Simulation summary

* Tl2HgTe2 (space group P2_1/m): DFT (PBEsol) theoretical band gap 0.00 eV
* NaInBr4 (space group I-4): hybrid DFT (HSE06) theoretical band gap 4.34 eV
* Li2CdGeS2Te2 (space group Fmm2): hybrid DFT (HSE06) theoretical band gap 1.31 eV
* MgVO3 (space group Cmcm), +1.6% biaxial strain in the (100) plane, other dimensions held: PBEsol+U theoretical band gap 2.59 eV